Calculated properties

| crystal | system | theory | remark | result |
|---|---|---|---|---|
| the reaction COOH* → CO* + OH* on Al-terminated D023-ZrAl3(110) | - | harmonic transition-state theory on optB88-vdW//rev-vdW-DF2 | the same calculation in rev-vdW-DF2 missed its lab check on barriers | lg(k_fwd/s⁻¹) at 200 °C 4.6; lg(k_fwd/s⁻¹) at 300 °C 6.1; lg(k_fwd/s⁻¹) at 400 °C 7.1; lg(k_rev/s⁻¹) at 300 °C, site-normalised, unit coverages -2.5 |
| near-interface Ga dangling bond backed by three N, HfO2 on GaN(0001) | 0.7 Å into the GaN from interface 1, the Ga face, (0001), of GaN against HfO2, total charge 0, reaction: Ga-H → bare Ga + H on a nearby anion | HISS | one path at one site in one model; the products have a lower arrangement; not checked against measurements | backward barrier 0.24 eV; reaction energy (negative = exothermic) 2.30 eV |
| Cu growth on Cu(111) by thermal ALD with alternating pulses of Cu(acac)2 and HCOOH | doses: 10 Pa for 2 s then 100 Pa for 10 s, with 5 s purges, acac: acetylacetonate | a mean-field microkinetic model on rev-vdW-DF2 (worse than guessing on published processes) | this model missed its lab check; the precursor already loosens a ligand as it lands; the model has no sink for the precursor's carbon, so any that stays limits growth; no sign that the precursor is stable; the precursor may go on decomposing, so the real window may end far lower; the film may be impure | top of the ALD temperature window over a 50 to 400 °C sweep 400 °C |
| the reaction CHCCHCHCCH2C* → CCH2CCHCHCC* + H* on Ir(100) | - | rev-vdW-DF2 | not checked against measurements | reaction energy at infinite separation of the adsorbed species 0.28 eV |
| α-cristobalite SiO2(101) with 4.9 single silanols per nm² | reaction O-VCl3* + NH3 → O-VCl2(NH2)* + HCl (co-reactant's ligand exchange; following O-H* + VCl4 → O-VCl3* + HCl; the grafted V is bonded to one O and one OH of the surface), 1.63 nm² cell | rev-vdW-DF2//r²SCAN+rVV10 | not checked against measurements | pre-reaction adsorption energy, negative when bound -1.26 eV; net reaction energy including product desorption, from separated reactants to separated products 0.52 eV; reaction energy from separated reactants to separated products, best site found 0.29 eV; E(adsorbed products) − E(separated reactants), before desorption 0.27 eV; energy of desorption of the gaseous product 0.24 eV |
| hydroxylated anatase TiO2(001) slab with 4.7 terminally bound OH per nm² of surface | O atom (in CH3O3S; bonded to S; accepting an H bond from O) of reacted MeSO3H (split into CH3O3S (on Ti) and H (on O)), coverage 0.78 per nm² | HSE06 ΔSCF on r²SCAN+rVV10 geometries | not checked against measurements; the real surface's full reconstruction is left out; other products may be lower | O 1s core-electron binding energy (CEBE) shift referenced to O attached to S in an isolated CH3SO3H molecule -0.66 eV |
| interstitial O near the Ge(001)/HfO2 interface | 5.9 Å into the amorphous HfO2 from interface 1, the upper (001) face of Ge against HfO2, bonded to 3 Hf + 1 O at charge 0, bonded to 3 Hf at charge -2, Fermi level at the VBM of Ge, against O2 molecules | HSE06 | one site in one model; includes a wider rearrangement of the stack; the defect moves or rebonds away from this site; its depth differs with its charge; not checked against measurements | formation energy, charge state -2 0.72 eV |
| gas-phase reaction MoO2(acac)2 + cyclo[NHSiH2NHSiH2] → MoO2(cyclo[NSiH2NHSiH2])(acac) + Hacac | second reactant: a molecular model of a silazane ring of two Si; surface modeled: silicon nitride; Hacac: acetylacetone (enol), acac: acetylacetonate | ωB97M-V//ωB97X-D3(BJ) | not checked against measurements; a structure keeps a stray imaginary mode | enthalpy of reaction at 298 K 39.5 kJ mol⁻¹; reaction free energy ΔG at 100 °C and 1 bar 30.4 kJ mol⁻¹; reaction free energy ΔG at 200 °C and 1 bar 28.4 kJ mol⁻¹; reaction free energy ΔG at 300 °C and 1 bar 26.5 kJ mol⁻¹; reaction free energy ΔG at 400 °C and 1 bar 24.8 kJ mol⁻¹ |
| single Mg adatom at an A step (with a square microfacet) of Pd(111) | - | r²SCAN+rVV10 | this method missed its lab check on metal adatoms; the slab's magnetism may be an artefact | E_ads at the step foot (vs. free atom, negative = bound) -3.799 eV |
| thermal ALD of TiSi2 on Si-terminated C49-TiSi2(021) (axes a < c < b) from Ti(CH3)2Cp2, then Si2Cl6, then H2 | doses: 10 Pa for 2 s then 100 Pa for 10 s then 100 Pa for 10 s, with 5 s purges | a mean-field microkinetic model on r²SCAN+rVV10//rev-vdW-DF2 (worse than guessing on published processes) | this model missed its lab check; the model has no sink for the precursor's carbon, so any that stays limits growth; no growth of TiSi2, with solid SiC favoured; that may be false, as this functional puts deposition too far uphill | net areal density of Si atoms added per cycle at 100 °C 0.00 atoms/nm²; net areal density of Ti atoms added per cycle at 100 °C 0.00 atoms/nm²; net areal density of Si atoms added per cycle at 200 °C 0.00 atoms/nm²; net areal density of Ti atoms added per cycle at 200 °C 0.00 atoms/nm²; net areal density of Si atoms added per cycle at 300 °C 0.00 atoms/nm²; net areal density of Ti atoms added per cycle at 300 °C 0.00 atoms/nm² |
| AlN in the flat-layer P6_3/mmc-type hexagonal structure (planarity imposed), cation sites 6.25% occupied by Zr and 2.08% vacant for charge neutrality | clamped to the wurtzite phase's (0001) plane at -3% biaxial strain, one quasi-random Al44Zr3N48 cell | LDA | not checked against measurements | lattice constant a 3.040 Å; lattice constant c 4.577 Å |
| bare GaN(10-10) surface with no adsorbates | band of the symmetric C-H stretch of CH3 bonded to Si (the higher in wavenumber of 2 such; 2 modes per cell) at the reacting site after the step SiMe3(NMe2) → SiMe3* + NMe2*, 1.0 nm² cell | PBEsol | the product may have lower forms | avg. bond length (stretching bonds) 1.104 Å |